{"compound": "In3AlAs4", "space_group": "P-43m", "system": "interstitial Ta, ordered alloy", "method": "HSE", "distance from the Ta atom to its nearest neighbour, As (charge +4) [Å]": 2.53, "distance from the Ta atom to its nearest neighbour, As (charge +3) [Å]": 2.54, "distance from the Ta atom to its nearest neighbour, As (charge +2) [Å]": 2.58, "distance from the Ta atom to its nearest neighbour, Al (charge +1) [Å]": 2.79}